Calculated properties

r²SCAN ΔSCF gives an O atom (neighbours Zn at 1.87 Å (which has 4 O), Zn at 1.94 Å (4 O), In at 2.03 Å (5 O)) in a-InGaZnO₄ (cooling rate 270 K/ps) (defect-free, quenched sample 3) (remark: not checked against measurements; a learned potential made the glass) an O 1s core-level binding energy shift relative to the O average in the defect-free film of -1.09 eV.